## Bi6LaY5 [C2/m], -2.4% [100] uniaxial strain
PET-MAD-S 1.6 (machine-learned potential) results
energy relative to the unstrained cell: 2.680 meV/atom
uniaxial stress, positive in tension: -1.116 GPa

## Pt2S3Se3Sn [P3m1], ε_biax = -1.6% in the (0001) plane
PET-OMat-S+D3(BJ) (machine-learned potential) results
remark: doubtful: it relaxed to a cell whose proportions differ from the given one's by over 8%
energy relative to the unstrained cell: 5.690 meV/atom
mean in-plane stress, positive in tension: -2.829 GPa

## C4Cr3Nb [Pm-3m], ε_biax = -3% in the (001) plane
PET-OMat-S (machine-learned potential) results
energy relative to the unstrained cell: 27.02 meV/atom
mean in-plane stress, positive in tension: -17.21 GPa

## GeSi5Sn6 [P3m1], ε_biax = -1.5% in the (11-20) plane
PET-MAD-S 1.6+D3(BJ) (machine-learned potential) results
energy relative to the unstrained cell: 4.333 meV/atom
mean in-plane stress, positive in tension: -1.716 GPa

## Al6Cu [I4/mmm], ε_biax = -1.5% in the (001) plane
SevenNet-0 (machine-learned potential) results
energy relative to the unstrained cell: 2.531 meV/atom
mean in-plane stress, positive in tension: -1.778 GPa

## ordered AlAs0.8Sb0.2 [Imm2], ε_biax = +1.2% in the (001) plane
GFN1-xTB (tight binding) results
energy relative to the unstrained cell: 1.402 meV/atom
mean in-plane stress, positive in tension: 0.805 GPa

## CrFeO6Sr4 [C2/m], +1.6% [001] uniaxial strain
DFT (PBEsol) results
remark: doubtful
energy relative to the unstrained cell: 1.832 meV/atom
uniaxial stress, positive in tension: 2.019 GPa

## chalcopyrite zinc tin arsenide, +1.5% biaxial strain in (001), no Poisson relaxation
DFT (PBEsol) results
energy relative to the unstrained cell: 4.294 meV/atom
mean in-plane stress, positive in tension: 1.907 GPa

## MgAu2Ga [Fm-3m], +2.4% biaxial strain in the (001) plane
mBEEF results
remark: doubtful: the k-mesh, or the interpolation on it, may be too coarse
energy relative to the unstrained cell: 0.570 meV/atom
mean in-plane stress, positive in tension: -0.530 GPa

## ordered Cd2Ge0.5Si0.5O4 [P2/m], +2.4% biaxial strain in (010), no Poisson relaxation
PET-MAD-S 1.6 (machine-learned potential) results
energy relative to the unstrained cell: 16.90 meV/atom
mean in-plane stress, positive in tension: 9.504 GPa

## Cu7Pt5 [Cm], ε_biax = +3% in the (001) plane
CHGNet 0.3.0 (machine-learned potential) results
energy relative to the unstrained cell: 7.001 meV/atom
mean in-plane stress, positive in tension: 2.408 GPa

## ordered Sn0.5Ge0.5Se [R-3m], +2% [11-20] uniaxial strain
DFT (r2SCAN) results
energy relative to the unstrained cell: 2.171 meV/atom
uniaxial stress, positive in tension: 1.472 GPa